Simulation summary

| Compound | Case | Method | Result |
|---|---|---|---|
| natisite-type lithium titanosilicate | holes in the valence band | r2SCAN+SOC | Seebeck coefficient at 900 K (doping 1e+18 per cm³) 726 μV/K; Seebeck coefficient at 900 K (doping 1e+19 per cm³) 528 μV/K; Seebeck coefficient at 900 K (doping 1e+20 per cm³) 333 μV/K; Seebeck coefficient at 900 K (doping 1e+21 per cm³) 164 μV/K |
| PbTi₂C MAX phase | - | r2SCAN meta-GGA | states at Fermi level with spin-orbit coupling 0.51 per eV per atom |